DFT results

- glassy Ge₀.₄₉S₀.₄Se₀.₁₁: r²SCAN with HSE06's shift (remark: a learned potential made the glass) n(1550 nm) 3.391
- glassy Te₀.₅₅Si₀.₄₅: r²SCAN with HSE06's shift (remark: a learned potential made the glass) n(1550 nm) 3.076
- glassy Se₀.₆₄Ge₀.₁₄Si₀.₁₂Ga₀.₁: r²SCAN with HSE06's shift (remark: a learned potential made the glass) n(1550 nm) 2.336
- glassy Se₀.₄₃Ge₀.₃₈Sb₀.₁₉: r²SCAN with HSE06's shift (remark: a learned potential made the glass) n(1550 nm) 4.043
- glassy Se₀.₅₄Ge₀.₃₄Sb₀.₁₂: r²SCAN with HSE06's shift (remark: a learned potential made the glass) n(1550 nm) 3.232
- glassy Te₀.₄₄As₀.₃₂Ge₀.₂₄: r²SCAN with HSE06's shift (remark: a learned potential made the glass) n(1550 nm) 4.309
- amorphous Ge30Se70: r²SCAN with HSE06's shift (remark: a learned potential made the glass) n(1550 nm) 2.399
- amorphous Si27Te37Se36: r²SCAN with HSE06's shift (remark: a learned potential made the glass) n(1550 nm) 2.579
- amorphous Ge45As16Se39: r²SCAN with HSE06's shift (remark: a learned potential made the glass) n(1550 nm) 3.875
- glassy Se₀.₅₂As₀.₄₃Ag₀.₀₅: r²SCAN with HSE06's shift (remark: a learned potential made the glass) n(1550 nm) 3.114
- glassy Se₀.₅₃Ge₀.₂₅Te₀.₁₄Si₀.₀₈: r²SCAN with HSE06's shift (remark: a learned potential made the glass) n(1550 nm) 2.727
- glassy Ge₀.₃₅Se₀.₃₅As₀.₃: r²SCAN with HSE06's shift (remark: a learned potential made the glass) n(1550 nm) 3.530